Simulation summary

crystal; symmetry; system; theory; result
RhPd2Pt6; Immm; -; PET-OMat-S (machine-learned potential); volume 15.3 Å³/atom
TiNb2Cu(110) slab; P4mm; 4.6 Å thick layer; r2SCAN+rVV10; work function 4.38 eV